Calculated properties

CoCu3 (P4/mmm), (110) surface, 3.5 Å film
functional: LDA
net moment: 0.5 μB/atom

zinc-blende GaN (F-43m), (110) surface, 9.6 Å film
functional: PBE+D3(BJ)
remark: doubtful: it includes the strain energy of another functional's geometry
surface energy: 2.2 J/m2

Mg$_{2}$ZnSiO$_{5}$ (Cmme)
functional: PBE
mean distance from Mg to its 5 nearest neighbours: 2.095 Å

GeSb$_{2}$Se$_{4}$ (R$\bar{3}$m)
functional: r2SCAN
remark: doubtful
density of states within about 0.2 eV of the Fermi level: 0.329 states/eV per atom

PdCrSb2, (10-10) film, about 7 Å thick
functional: PBEsol
lattice constant a: 4.088 Å
lattice constant b: 5.518 Å
mean distance to the nearest neighbour: 2.672 Å
height between the outermost atoms: 5.685 Å

hexagonal diamond elemental tin (P6$_{3}$/mmc)
functional: revPBE+D3(BJ)
remark: doubtful
density of states within about 0.2 eV of the Fermi level: 0.031 states/eV per atom

Ta$_{2}$Nb$_{2}$CuAgAl$_{10}$ (I4/mmm)
functional: WC
density of states within about 0.4 eV of the Fermi level: 0.556 states/eV per atom

aluminium sulphide (R$\bar{3}$c)
functional: PBEsol
lattice constant a: 6.024 Å
lattice constant c: 16.30 Å
density: 2.919 g/cm³
mean distance to the nearest neighbour: 2.371 Å
mean distance from Al to its 6 nearest neighbours: 2.408 Å
lab value: density = 2.36 g/cm³ (γ)